Iridium-site silver (6-fold site) in intermetallic La3Ir7Pd2 (No. 12) (1 of 21 replaced) was studied in HSE06, where its energy of substitution equals 0.85 eV. Within r2SCAN+rVV10, boron-site antimony in chalcopyrite CuBS2 (1 of 8 replaced) is found to have an energy of substitution of 3.43 eV. Nitrogen-site sulfur (site 4 of 8) in Y3Sc5N8 (yttrium scandium nitride) (No. 8) (1 of 16 replaced) was studied in LDA (remark: doubtful: it includes the strain energy of another functional's geometry), where its energy of substitution equals 1.00 eV. Within HSE06, carbon-site nitrogen (site 6 of 7) in Hf3Ta4C7 (hafnium tantalum carbide) (No. 8) (1 of 21 replaced) (remark: doubtful: it includes the strain energy of another functional's geometry) is found to have an energy of substitution of -1.16 eV. Aluminum-site lead in intermetallic Zr5AlSn3 (No. 193) (1 of 4 replaced) was studied in r²SCAN, where its energy of substitution equals 0.74 eV. Rhodium-site platinum in CaRh4P3 (calcium rhodium phosphide) (No. 123) (1 of 16 replaced) was studied in r²SCAN, where its energy of substitution equals 0.72 eV. Within PBEsol, Ge substituting for Si (next to 1 Si, 5 Ti and 3 Zr) in Zr2Ti3Si4 (P21/c) (1 in 16) is found to have an energy of substitution of 0.25 eV. Titanium-site tantalum (next to 1 C) in Ti3GaC (titanium gallium carbide) (No. 12) (1 of 18 replaced) was studied in r2SCAN+rVV10, where its energy of substitution equals 0.30 eV.